{"compound": "InGaZnO4 (amorphous)", "system": "In atom (bonded to 5 O; to 6 O without the defect; 3.88 Å from the defect) at interstitial H (charge -1; as H on metal; nearest metals Zn at 1.7 Å, Ga at 1.7 Å, Ga at 3.1 Å, In at 3.4 Å and In at 3.4 Å)", "method": "LAK on r2SCAN geometries", "remark": "such values missed their lab check, which had only other elements; a learned potential made the glass; usually not the lowest form at this charge; includes a lasting rearrangement of the glass", "¹¹⁵In NMR quadrupolar coupling parameter C_Q [MHz]": -321}
{"compound": "amorphous In-Ga-Zn oxide (In:Ga:Zn = 2:1:1)", "system": "In atom (bonded to 6 O; 3.62 Å from the defect) at interstitial H (charge -1; as H on metal; nearest metals In at 1.8 Å, In at 2.3 Å, Zn at 2.4 Å, Zn at 3.0 Å and Zn at 3.1 Å)", "method": "HSE06 on r2SCAN geometries", "remark": "such values missed their lab check, which had only other elements; a learned potential made the glass; usually not the lowest form at this charge; the sign means little, as η is near 1", "¹¹⁵In NMR quadrupolar coupling parameter C_Q [MHz]": 199}
{"compound": "indium gallium oxide (amorphous, 3 In per 1 Ga)", "system": "In atom (bonded to 5 O; 3.13 Å from the defect) at interstitial H (charge -1; as a hydroxyl; nearest metals In at 2.6 Å, In at 2.7 Å, In at 2.8 Å, In at 2.9 Å and In at 3.1 Å)", "method": "r2SCAN meta-GGA", "remark": "such values missed their lab check, which had only other elements; a learned potential made the glass; it may ionize in a larger cell; metals trap two of the electrons, and in HSE06 such forms are almost never as stable as charge +1", "¹¹⁵In NMR quadrupolar coupling parameter C_Q [MHz]": 74, "η (EFG)": 0.80}
{"compound": "amorphous In-Ga-Zn oxide (In:Ga:Zn = 4:2:3)", "system": "In atom (bonded to 5 O; 3.95 Å from the defect) at an O vacancy (charge +2; the missing O was bonded to 2 In, 1 Ga and 1 Zn; nearest metals In at 2.0 Å, Zn at 2.3 Å, Ga at 2.3 Å, In at 2.7 Å and In at 3.4 Å)", "method": "r2SCAN meta-GGA", "remark": "such values missed their lab check, which had only other elements; a learned potential made the glass; the structure isn't a minimum in HSE06", "¹¹⁵In NMR quadrupolar coupling parameter C_Q [MHz]": 196, "η (EFG)": 0.21}